Calculated properties

Q: What does transition-state theory on optB88-vdW//r2SCAN+rVV10 give for the reaction Ru(C6H6)(chd) → Ru(C6H6)* + chd (Ru(C6H6)(chd) = (benzene)(1,3-cyclohexadiene)ruthenium) on amorphous Ta$_2$O$_5$ film surface with an areal OH density of 4.7/nm² (1.27 nm² surface unit cell, gas-phase pressure of 10 Pa) (remark: r2SCAN+rVV10 missed its lab check on sticking probabilities; a lower path may exist; one patch of a glass that a learned potential made; the saddle may be that of another motion; the slab has a lower form; with estimated vibrations)?
A: The base-10 logarithm of the unimolecular rate constant from the adsorbed state in s⁻¹ at 250 °C is -8.2.